Relaxed structures from a DFT study of Zn on Al's site near the interface of amorphous Al2O3 on amorphous In3GaZn2O8

They can include metastable forms and reference structures, such as a clean host or a free molecule. Learned potentials proposed many of the starting structures, and made any amorphous part.

A periodic cell (Al51Ga10In30O158Zn21, charge +1), relaxed in HSE06:
270
Lattice="11 0 0 0 11 0 0 0 26.1985" pbc="T T T"
O 7.526 9.449 0.225
O 0.318 10.041 0.183
In 8.259 3.513 0.348
In 2.57 3.729 0.633
O 5.532 7.146 0.606
Zn 6.931 0.217 0.79
Zn 3.6 0.336 0.76
O 9.242 5.155 0.997
Ga 5.724 5.257 1.023
In 9.384 9.095 1.021
O 5.974 3.188 1.132
In 3.468 7.443 1.085
O 1.317 7.703 1.135
O 3.853 5.196 1.417
In 0.091 6.01 1.362
Zn 0.049 2.415 1.587
O 9.178 2.255 1.692
O 3.259 9.663 1.727
O 3.285 2.026 1.929
Zn 1.323 9.702 1.924
O 1.048 3.958 2.262
O 9.441 7.492 2.342
O 5.843 0.143 2.414
O 8.83 10.512 2.52
O 0.857 0.791 2.555
O 6.528 5.627 2.725
Zn 8.466 5.722 2.682
In 5.335 2.14 2.771
O 3.913 7.248 3.144
Ga 10.298 0.097 3.441
Zn 4.061 5.135 3.416
Ga 2.323 1.529 3.485
Zn 8.836 2.708 3.508
O 0.535 6.485 3.578
O 0.209 9.44 3.591
In 4.223 9.436 3.56
O 7.13 1.963 3.963
O 9.415 4.482 3.996
Ga 10.178 7.734 4.04
In 7.225 10.71 4.1
O 4.689 3.487 4.221
Zn 2.281 7.076 4.241
O 6.099 8.953 4.189
O 3.508 0.332 4.286
In 0.616 4.418 4.289
In 6.369 6.897 4.457
O 10.031 1.482 4.581
O 2.61 5.241 4.827
O 1.736 2.547 4.921
O 8.481 7.127 4.9
O 2.836 8.7 5.179
Zn 1.096 9.512 5.357
O 8.798 10.17 5.502
In 6.28 2.866 5.65
O 6.827 4.98 5.695
O 10.766 8.101 5.845
Zn 4.337 0.468 6.019
O 6.364 0.508 6.026
In 8.922 4.967 6.011
O 5.019 6.903 6.05
In 3.097 3.834 6.196
O 0.059 4.835 6.271
In 9.151 1.008 6.413
Zn 1.085 1.623 6.594
O 4.48 2.327 6.637
O 8.102 2.923 6.74
In 8.778 8.381 6.681
O 1.042 10.667 6.862
Zn 0.297 6.574 7.004
In 3.791 8.176 7.005
Zn 5.771 5.578 7.211
O 4.337 10.181 7.532
O 10.488 2.03 7.593
O 9.276 6.449 7.562
O 2.094 2.823 7.818
O 1.683 7.753 7.855
O 7.144 8.782 7.857
O 4.167 4.675 8.002
In 6.443 10.769 8.018
Ga 0.85 9.469 8.211
O 8.42 0.43 8.396
In 4.055 2.552 8.705
In 8.134 2.523 8.814
O 10.15 9.172 8.901
O 6.115 1.849 8.955
O 6.556 5.771 8.979
O 4.33 7.809 9.073
In 0.378 3.079 9.153
Zn 8.592 5.632 9.176
O 9.411 3.944 9.595
In 6.552 7.882 9.622
In 3.903 9.919 9.646
Zn 2.076 7.498 9.815
O 1.805 9.647 9.791
O 3.491 0.945 9.892
In 4.626 5.482 9.938
In 9.458 0.029 10.169
O 5.985 9.944 10.178
O 0.021 1.306 10.317
O 8.474 7.157 10.44
Ga 10.072 8.058 10.424
O 1.739 3.915 10.48
Zn 1.731 0.552 10.617
O 4.563 3.472 10.659
O 0.425 6.906 10.735
O 8.116 1.662 10.897
Zn 6.058 2.067 10.912
O 3.079 6.407 11.066
O 5.955 6.764 11.436
Ga 2.983 3.072 11.637
O 9.866 9.524 11.588
O 3.654 9.482 11.906
In 1.249 5.389 12.008
Zn 5.417 10.577 11.998
In 9.159 2.794 12.247
Zn 7.843 6.305 12.163
O 2.233 1.504 12.278
In 4.34 7.504 12.343
O 5.47 1.382 12.579
O 10.83 3.876 12.607
O 8.038 4.524 12.804
O 2.936 4.357 12.932
O 10.156 1.257 13.399
O 8.546 7.674 13.375
Ga 9.889 8.983 13.362
O 5.948 9.447 13.454
Ga 0.974 1.523 13.599
In 2.421 9.438 13.623
O 0.574 8.414 13.851
O 0.635 5.752 14.104
O 3.374 7.593 14.058
Ga 5.991 2.029 14.205
O 7.821 2.29 14.399
O 5.835 3.898 14.394
Al 10.93 4.186 14.355
Al 7.691 4.208 14.525
Zn 3.972 4.427 14.467
O 1.463 10.996 14.533
O 6.276 10.372 14.572
O 1.06 2.901 14.786
In 7.286 8.458 14.768
O 9.232 9.842 14.852
Al 0.578 7.147 15.126
In 9.281 1.054 15.325
O 9.438 4.128 15.319
O 7.394 5.779 15.501
O 5.083 1.595 15.741
O 3.236 9.52 15.705
O 4.094 5.812 15.945
Al 3.666 7.647 15.897
O 5.632 7.73 15.939
Zn 4.876 10.699 15.952
O 10.131 7.394 16.099
O 1.939 6.936 16.203
O 3.076 3.587 16.301
Al 1.86 10.576 16.266
Al 5.804 5.836 16.453
Al 1.341 2.66 16.569
Al 8.686 6.492 16.583
Al 9.586 9.352 16.61
Al 2.396 5.236 16.696
O 2.24 1.166 16.842
O 10.565 2.026 16.751
O 8.051 8.266 16.806
Al 4.578 2.833 16.917
O 0.349 9.817 16.905
O 0.696 4.373 16.951
O 8.636 10.915 17.029
Al 9.836 3.628 17.164
O 5.792 4.14 17.237
O 5.428 9.814 17.548
Al 6.4 8.31 17.589
O 8.085 2.689 17.652
O 8.849 5.121 17.699
O 3.82 7.747 17.883
O 6.587 6.468 17.971
Al 7.303 4.19 18.159
O 2.602 10.262 18.203
Al 8.055 1.032 18.286
O 4.295 2.007 18.422
O 2.539 5.318 18.446
Al 4.044 9.368 18.487
Al 0.852 9.662 18.645
Al 2.618 1.148 18.701
O 1.492 2.598 18.715
Al 2.67 6.961 18.975
O 10.252 3.516 19.066
Al 1.093 4.385 19.057
O 6.579 0.569 19.161
O 1.319 8.047 19.164
O 10.123 9.137 19.177
O 6.787 8.527 19.321
O 0.053 5.795 19.402
O 0.818 0.234 19.526
O 9.355 0.942 19.486
Al 10.91 1.875 19.461
Al 7.175 6.784 19.696
Al 9.436 5.041 19.831
Al 5.16 1.523 19.923
O 7.457 4.689 19.856
O 8.904 6.81 19.933
Al 10.643 7.468 19.87
O 4.512 9.348 20.219
Al 6.399 10.004 20.303
Al 9.484 10.37 20.269
O 3.412 0.888 20.358
O 3.419 6.795 20.554
O 1.822 4.325 20.871
O 5.916 6.384 20.889
O 5.902 2.833 20.958
O 7.991 10.168 21.087
O 0.472 1.921 21.214
Al 6.111 4.627 21.32
Al 4.821 7.772 21.338
Al 0.951 0.211 21.433
O 5.597 0.37 21.37
O 9.806 4.658 21.546
O 2.088 9.862 21.547
Al 3.801 10.519 21.486
Al 2.919 5.505 21.634
O 0.114 7.466 21.584
O 10.44 10.379 21.715
O 6.148 8.787 22.027
Al 1.36 3.111 22.062
O 4.331 4.575 22.206
Al 6.502 1.697 22.293
Al 1.678 8.166 22.37
Al 0.063 5.768 22.452
O 3.581 8.253 22.598
O 8.158 2.292 22.675
Al 7.543 9.571 22.675
O 7.162 4.841 22.818
O 1.828 6.305 22.763
Al 8.82 4.111 22.931
O 2.733 2.418 23
O 0.584 4.045 23.289
O 3.975 10.937 23.282
O 0.989 0.429 23.42
Al 10.439 9.994 23.414
Al 4.121 3.391 23.505
O 8.969 8.898 23.476
O 7.02 0.085 23.572
O 5.567 2.384 23.676
O 9.763 5.881 23.697
O 0.731 8.806 23.846
Al 2.625 0.856 23.866
O 4.982 6.433 24.08
Al 8.514 1.491 24.236
Al 6.525 5.748 24.217
Al 4.106 7.892 24.215
Al 5.397 10.794 24.339
Al 9.214 7.363 24.39
O 9.808 0.312 24.544
O 9.325 3.361 24.576
O 7.521 7.103 24.829
O 5.332 9.094 24.824
Al 0.06 3.813 24.929
Al 0.507 0.584 25.33
O 3.986 3.37 25.29
O 2.78 8.011 25.347
O 2.325 0.587 25.54
O 7.442 1.783 25.636
Al 5.668 2.571 25.577
O 6.57 4.602 25.569
Al 0.988 8.384 25.601
O 5.172 0.753 25.821
O 0.434 2.301 25.833
O 10.242 7.733 25.768
Al 6.5 8.189 25.804
O 1.004 4.902 25.949

A periodic cell (Al103Ga20In60O316Zn41, charge +1), relaxed in HSE06:
540
Lattice="11 11 0 -11 11 0 0 0 26.1985" pbc="T T T"
O -3.452 9.458 0.249
O 7.521 9.459 0.246
O 0.339 10.038 0.202
O 0.318 21.067 0.21
In -2.724 14.522 0.344
In -2.751 3.523 0.4
In 2.588 3.752 0.632
O -5.477 7.181 0.625
O 5.55 7.151 0.611
In 2.579 14.742 0.677
Zn -4.075 11.226 0.774
Zn 6.936 11.218 0.844
Zn -7.417 11.346 0.75
Zn 3.621 11.337 0.8
O -1.727 5.154 1.022
O -1.777 16.183 1.021
Ga -5.262 16.265 1.034
Ga -5.26 5.298 1.056
In 3.494 7.456 1.117
In -1.596 9.091 1.061
O -5.028 14.204 1.123
In 3.448 18.46 1.087
O 1.289 18.707 1.145
In -1.634 20.091 1.073
O 1.345 7.705 1.151
O 6.003 14.189 1.16
O 3.864 5.216 1.418
In 0.128 6.011 1.398
O 3.871 16.212 1.435
In 0.082 17 1.416
Zn 0.062 2.452 1.602
Zn 0.059 13.395 1.613
O -1.807 2.275 1.738
O -7.748 9.681 1.729
O -1.815 13.259 1.68
O 3.287 9.662 1.768
Zn -9.679 9.707 1.948
Zn 1.345 9.71 1.948
O -7.718 13.041 1.905
O 3.315 13.034 1.957
O 1.063 3.999 2.271
O 1.041 14.958 2.287
O -1.483 7.483 2.382
O -5.141 11.122 2.4
O -1.611 18.507 2.411
O 8.817 10.531 2.549
O 5.851 11.164 2.47
O -2.118 10.49 2.57
O -10.136 11.822 2.565
O 0.872 11.78 2.572
O -4.425 5.673 2.74
Zn -2.484 5.729 2.714
In -5.646 13.112 2.742
Zn -2.571 16.728 2.709
In 5.359 13.172 2.817
O -4.508 16.636 2.764
O -7.122 7.276 3.135
O 3.955 7.249 3.183
Zn 4.141 5.121 3.415
Ga 10.31 11.123 3.429
Zn 4.078 16.212 3.444
Ga -0.668 11.078 3.521
Ga 2.338 12.521 3.493
Ga -8.655 12.56 3.483
Zn -2.136 13.715 3.503
Zn -2.135 2.728 3.562
O 0.616 6.508 3.63
In -6.755 9.447 3.555
O 0.282 9.442 3.649
In 4.251 9.438 3.612
O 0.502 17.495 3.603
O 0.191 20.455 3.602
O -3.838 12.952 3.927
O -1.533 4.502 4.046
O 7.15 12.994 4.002
O -1.595 15.498 4.005
Ga -0.747 7.746 4.091
In -3.741 10.717 4.115
Ga -0.866 18.736 4.108
O 6.127 8.934 4.211
O -4.872 8.958 4.176
In 7.237 10.706 4.165
O -6.288 14.441 4.172
O 4.733 14.569 4.236
Zn 2.248 18.11 4.24
In 0.674 4.45 4.314
Zn 2.364 7.08 4.333
O 3.489 11.319 4.332
O -7.473 11.356 4.266
In 0.612 15.417 4.319
In -4.536 6.924 4.506
O -0.979 1.458 4.612
In 6.364 6.894 4.573
O -0.937 12.516 4.587
O 2.599 16.281 4.834
O 1.75 2.572 4.92
O 2.706 5.242 4.854
O -2.436 7.178 4.95
O 1.78 13.574 4.9
O -2.525 18.119 5.009
O -8.162 8.731 5.161
O 2.972 8.669 5.289
Zn 1.228 9.492 5.396
Zn 1.084 20.516 5.363
O -2.152 10.22 5.531
O 8.765 10.137 5.614
In -4.713 13.861 5.6
O -4.096 5.037 5.73
In 6.321 13.922 5.675
O -4.211 15.972 5.675
O -0.143 8.123 5.898
O -0.241 19.111 5.882
O -5.962 6.919 6.032
Zn -6.677 11.517 6.011
O -4.66 11.53 5.979
O 6.351 11.477 6.027
In -2.1 15.994 6.024
In -2.001 4.984 6.074
Zn 4.331 11.494 6.068
In 3.155 14.875 6.172
In 3.073 3.879 6.282
O 0.153 4.88 6.306
O 5.214 6.984 6.347
O 0.037 15.833 6.288
In -1.819 12.084 6.448
In 9.164 12.003 6.458
Zn 1.103 1.623 6.574
Zn 1.205 12.595 6.556
O -6.514 13.386 6.638
O 4.53 13.37 6.623
In -2.115 8.44 6.743
O -2.882 13.951 6.722
O -2.881 2.946 6.777
In -2.22 19.381 6.849
O -9.948 10.675 6.866
O 1.211 10.659 6.882
In -7.198 8.198 6.981
Zn 0.302 17.566 7.017
Zn 0.386 6.612 7.077
Zn -5.203 5.624 7.228
In 3.913 8.268 7.201
Zn -5.148 16.456 7.334
O -0.482 2.089 7.536
O -6.657 10.208 7.506
O -1.641 6.472 7.607
O -0.368 12.951 7.558
O -1.717 17.419 7.629
O 4.318 10.306 7.656
O 2.094 2.811 7.833
O 2.155 13.863 7.753
O 1.715 18.749 7.805
O 1.78 7.792 7.94
O -3.809 8.81 7.854
In -4.553 10.784 7.971
In 6.447 10.76 8.027
O 4.221 15.719 8.018
O 4.136 4.714 8.091
O 7.173 8.76 8.122
Ga 0.863 20.451 8.194
Ga 0.943 9.511 8.257
O 8.434 11.461 8.413
O -2.638 11.564 8.36
In -6.99 13.492 8.724
In 4.08 13.616 8.701
In -3.178 13.767 8.818
O -0.849 20.123 8.843
O -0.807 9.225 8.86
O 6.094 12.828 8.911
In 8.06 13.543 8.861
O -4.203 15.769 8.933
O -4.389 5.8 8.988
O -6.664 7.858 9.047
O -5.025 12.708 8.971
In 0.412 14.069 9.083
In 0.344 3.044 9.164
Zn -2.358 5.655 9.209
Zn -2.419 16.593 9.239
O 4.384 8.067 9.327
O -1.623 3.928 9.626
In -4.438 7.897 9.609
In -7.081 9.926 9.634
O -1.529 14.864 9.667
O -9.196 9.592 9.783
Zn 2.16 18.481 9.752
Zn 2.223 7.532 9.886
O 1.824 9.746 9.869
In 3.94 10.144 9.894
O -7.605 11.898 9.89
In 4.732 5.288 10.029
O 3.369 12.159 10.022
In 4.748 16.39 10.017
In 6.565 8.247 10.078
In -1.654 11.1 10.109
O -4.989 9.913 10.199
O 6.041 10.326 10.205
In 9.409 11.01 10.199
O -0.001 1.248 10.266
O -2.481 7.21 10.434
Ga -0.879 8.124 10.406
O -0.12 12.41 10.406
O 1.86 14.795 10.389
O -2.531 18.163 10.448
Ga -0.883 19.001 10.366
O 1.679 3.881 10.49
Zn -9.329 11.462 10.627
O 0.484 17.854 10.625
O 0.484 6.981 10.737
Zn 1.566 11.556 10.684
O -6.516 14.324 10.721
O 4.694 14.41 10.653
O -3.002 12.692 10.845
Zn 6.038 12.548 10.875
O 8.1 12.613 10.92
Zn -4.994 12.997 10.965
O 3.152 17.383 11.025
O 3.139 6.335 11.096
O 5.977 6.47 11.182
O -5.03 6.779 11.443
Ga 3.095 13.86 11.545
O -1.143 20.459 11.549
O -1.152 9.597 11.555
Ga 2.878 2.999 11.656
In -1.673 13.916 11.812
O -7.334 9.449 11.896
In 1.43 16.311 11.854
In 1.233 5.402 11.995
Zn -5.522 10.479 12.008
Zn -3.133 6.367 12.145
O 3.689 9.583 12.059
Zn -3.133 17.292 12.16
In -1.936 2.822 12.268
In 4.458 7.51 12.278
O -8.843 12.42 12.297
O 2.16 12.433 12.314
In -6.662 7.484 12.357
O -0.12 15.012 12.425
O -0.232 3.872 12.601
O 6.235 8.639 12.565
O -5.558 12.256 12.618
O -3.013 15.431 12.596
O 5.38 12.33 12.672
O -2.985 4.61 12.821
Zn 5.439 10.408 12.828
O 3.048 15.217 12.816
O 2.786 4.263 12.962
Ga -1.12 9.03 13.332
Ga -1.094 19.945 13.33
O -0.9 1.247 13.361
O -2.473 7.736 13.367
O -0.932 12.446 13.358
O -5.136 9.403 13.548
O -2.343 18.561 13.492
Ga 0.906 1.493 13.619
In -8.543 9.486 13.606
Ga 0.899 12.482 13.605
In 2.407 9.404 13.69
O 0.545 8.403 13.807
O 0.627 19.401 13.773
O 3.428 7.526 14.003
O 0.91 16.684 14.008
O 0.576 5.751 14.086
O -5.295 14.849 14.149
Al -0.021 15.225 14.15
O 3.353 18.599 14.07
Ga -5.101 12.987 14.212
Ga 5.972 13.117 14.198
Al -0.124 4.187 14.344
O 7.814 13.373 14.294
Al -3.462 15.141 14.283
Zn 3.916 4.492 14.405
Zn 3.903 15.433 14.434
Al -3.323 4.273 14.53
In 7.083 8.498 14.532
O 5.806 14.951 14.473
O -4.744 10.345 14.633
O -9.576 10.968 14.555
O 1.362 10.988 14.567
O -3.316 13.344 14.604
O 6.313 10.431 14.654
O 1.039 13.943 14.706
O 0.943 2.862 14.824
In -3.719 8.449 14.796
O -1.768 9.895 14.833
O 9.428 9.907 14.843
O -1.544 15.465 14.998
Al 0.742 18.087 14.964
Al 0.566 7.153 15.096
In -1.803 12.081 15.262
In 9.225 12.062 15.278
O -3.723 16.648 15.332
O -1.602 4.18 15.353
O -3.616 5.83 15.529
O 3.056 9.385 15.726
O -7.785 9.509 15.726
O -6.02 12.587 15.745
Al 3.632 7.629 15.849
O 4.068 5.766 15.936
Al -7.35 7.648 15.915
O 5.625 7.675 15.898
O 5.308 12.599 15.909
O 4.06 16.815 15.93
Al -2.045 16.906 15.94
O -0.813 18.206 15.866
O -5.387 7.723 15.991
Zn -6.15 10.7 16
O -0.875 7.461 16.064
O 1.908 6.875 16.175
O 1.928 17.931 16.231
O 2.995 3.549 16.329
Al -9.194 10.523 16.277
Al 1.86 10.579 16.279
Al 6.153 11.059 16.269
O 3.073 14.571 16.265
Al -1.251 19.918 16.305
Al 5.796 5.838 16.407
Al -5.233 5.859 16.447
Al 1.288 13.676 16.462
Al 1.264 2.642 16.602
Al -2.282 6.537 16.573
O 8.061 8.477 16.592
Al -1.41 9.402 16.593
O -0.499 13.093 16.629
Al 2.367 5.209 16.695
Al 2.392 16.222 16.719
O -0.568 2.012 16.797
O -2.957 8.288 16.826
O 7.828 11.428 16.761
O -8.883 12.117 16.873
O 2.145 12.204 16.872
Al -6.479 13.838 16.919
O 0.303 20.677 16.909
O 0.639 4.356 16.997
O 0.323 9.859 16.956
O -2.377 10.94 17.028
Al 4.578 13.872 16.96
O 0.702 15.332 17.036
Al -1.234 3.673 17.21
O -5.224 15.116 17.184
O 5.73 15.21 17.283
O 5.499 9.854 17.374
Al -1.177 14.52 17.393
Al 6.527 8.277 17.46
O -2.143 16.047 17.496
Al -4.604 8.308 17.625
O -5.594 9.804 17.585
O -2.911 13.685 17.735
O -2.118 5.242 17.752
O 3.834 7.773 17.842
O 8.037 13.924 17.776
O -7.184 7.73 17.916
O -4.398 17.439 17.926
O -4.411 6.435 18.023
Al -3.7 15.247 18.089
Al -3.757 4.441 18.195
O -8.439 10.224 18.221
O 2.617 10.31 18.214
Al 4.09 9.42 18.332
Al -2.952 12.019 18.316
Al 7.916 12.266 18.317
O 2.518 5.337 18.442
O -6.747 12.983 18.417
Al -6.981 9.356 18.514
O 4.235 13.063 18.462
O 2.555 16.301 18.473
O 1.456 2.594 18.712
Al 0.855 9.679 18.67
Al -8.433 12.126 18.707
Al 2.577 12.172 18.724
Al 0.814 20.615 18.673
Al 2.687 6.993 18.938
O 1.445 13.586 18.86
Al 2.677 17.941 19.012
O -0.77 3.538 19.106
Al 1.067 4.399 19.052
O 6.477 11.644 19.149
Al 1.112 15.373 19.101
O 1.327 8.06 19.166
O 6.811 8.558 19.219
O -0.867 9.14 19.227
O -4.436 11.558 19.18
O -0.796 14.486 19.177
O 1.308 19.002 19.182
O 9.313 11.908 19.338
O -0.866 20.104 19.261
Al -0.127 1.88 19.428
O 0.049 5.814 19.434
O -4.225 8.529 19.354
O 0.03 16.753 19.445
O -10.226 11.227 19.515
O -1.642 11.929 19.518
O 0.813 11.224 19.603
Al -0.09 12.863 19.606
Al -3.812 17.808 19.624
Al -3.815 6.811 19.779
O -3.507 15.694 19.811
O -3.554 4.772 19.928
Al -1.565 5.077 19.866
Al -0.343 7.487 19.9
Al -5.863 12.523 19.916
Al -1.582 16.031 19.944
Al -0.367 18.441 19.908
O -2.089 6.85 20.017
Al 5.09 12.574 19.977
O -2.101 17.793 19.985
O 4.524 9.39 20.123
O -6.503 9.352 20.245
Al 9.458 10.384 20.239
Al -4.609 10.016 20.335
Al 6.369 10.011 20.262
Al -1.505 10.361 20.312
O -7.615 11.877 20.362
O 3.371 11.922 20.405
O 3.424 6.803 20.525
O 3.411 17.798 20.6
O 5.93 6.399 20.829
O 1.816 4.325 20.863
O -5.097 13.853 20.928
O 1.827 15.34 20.932
O -5.099 6.414 20.952
O 7.954 10.228 21.046
O 5.89 13.859 21.003
O -3.011 10.174 21.114
O 0.44 1.933 21.191
Al 4.819 7.78 21.275
O 0.455 12.906 21.334
Al -4.88 15.652 21.288
Al -6.194 7.794 21.376
Al -10.083 11.225 21.431
O -5.415 11.394 21.387
O 5.573 11.386 21.375
Al 6.106 15.653 21.373
O -8.953 9.865 21.546
Al -7.233 10.517 21.5
Al 3.809 10.521 21.475
Al 0.965 11.192 21.495
O -1.195 4.677 21.577
Al 2.921 5.508 21.602
O 0.133 7.473 21.613
O 2.105 9.848 21.575
O -1.183 15.637 21.627
O 0.119 18.447 21.619
O 10.384 10.435 21.716
Al 2.919 16.52 21.699
O -0.559 10.375 21.765
O 6.148 8.804 21.945
Al 1.336 3.118 22.051
O -4.862 8.818 22.053
Al 1.377 14.116 22.118
O 4.343 4.591 22.174
Al -4.512 12.737 22.271
Al 6.497 12.691 22.324
O 4.328 15.587 22.268
Al 1.697 8.159 22.384
Al 1.66 19.183 22.4
Al 0.072 5.777 22.473
Al 0.08 16.771 22.523
O 3.612 8.239 22.579
O -7.432 8.301 22.623
Al 7.524 9.6 22.633
Al -3.448 9.569 22.7
O -2.852 13.288 22.699
O 8.154 13.313 22.694
O 1.851 6.295 22.762
O -3.839 15.849 22.805
O 1.842 17.337 22.827
O -3.841 4.865 22.864
Al -2.182 4.137 22.959
O -8.27 13.443 22.983
O 2.742 13.408 23.049
Al -2.198 15.089 22.976
O 0.578 4.044 23.298
O 3.982 10.924 23.296
O -7.042 10.955 23.285
O 0.629 15.073 23.343
O -10.023 11.462 23.403
Al -0.591 21.025 23.412
O -2.027 8.889 23.501
Al -0.55 9.974 23.457
O 1.008 11.394 23.473
Al -6.881 14.42 23.488
O -2.059 19.924 23.454
O -3.963 11.082 23.606
O 6.999 11.094 23.553
Al 4.124 14.387 23.552
O -1.224 5.885 23.732
O -5.439 13.398 23.663
O 5.57 13.383 23.715
O -1.22 16.916 23.744
O 0.744 8.782 23.868
Al 2.643 11.84 23.905
Al -8.39 11.889 23.857
O 0.7 19.84 23.861
O 4.977 6.411 24.09
O -6.021 6.476 24.099
Al -6.906 7.929 24.24
Al 4.118 7.88 24.208
Al -2.532 12.418 24.237
Al -4.47 16.753 24.215
Al -4.484 5.775 24.256
Al -5.614 10.819 24.337
Al 8.542 12.549 24.265
Al -1.78 7.363 24.428
Al 5.402 10.792 24.354
Al -1.794 18.402 24.394
O -1.68 3.373 24.6
O -1.191 11.301 24.57
O 9.806 11.335 24.557
O -1.663 14.382 24.598
O -5.672 9.126 24.847
O 5.352 9.084 24.803
O -3.484 18.116 24.82
Al 0.059 3.83 24.944
O -3.478 7.125 24.858
Al 0.069 14.819 24.968
Al 0.5 0.598 25.347
O -7.011 14.396 25.273
O 3.998 14.369 25.335
O 2.806 8.019 25.359
Al 0.52 11.582 25.36
O 2.758 19.049 25.36
O -8.685 11.609 25.528
O -4.425 4.641 25.613
Al 1.011 8.381 25.624
O 2.345 11.592 25.582
O -3.565 12.788 25.641
Al -5.331 13.598 25.57
Al 5.675 13.558 25.615
O -4.415 15.603 25.561
Al 0.958 19.415 25.623
O 7.452 12.793 25.66
O 0.422 2.316 25.847
O -0.748 7.741 25.798
Al -4.5 8.217 25.827
Al 6.51 8.197 25.809
O 5.188 11.739 25.848
O -5.841 11.78 25.815
O -0.793 18.786 25.787
O 0.445 13.3 25.854
O 1.018 4.916 25.953
O 1.006 15.909 25.994
